1. alpha-quartz SiO$_{2}$, point defect Sc$_{Si}$, charge +1, spin 1, about C1 symmetry, nucleus: O with 1 Si at 1.66 Å, with the most spin: r2SCAN on HSE06 geometries (remark: a lower, rearranged state exists) quadrupolar coupling constant χ of oxygen-17 -14.6 MHz, atomic spin population (Voronoi partitioning) 0.963 electrons
2. monoclinic HfO$_{2}$ (P2$_{1}$/c), Al$_{Hf}$–N$_{O}$ pair, charge -1, spin 1/2, on the O site with 3 Hf at a mean 2.08 Å, about C1 symmetry, nucleus: O with 4 Hf at 2.12 to 2.27 Å, 3.03 Å from the atom with the most spin: r2SCAN on HSE06 geometries (remark: this charge is never the stable one) quadrupolar coupling constant χ of oxygen-17 -0.66 MHz, atomic spin population (Voronoi partitioning) 0.014 electrons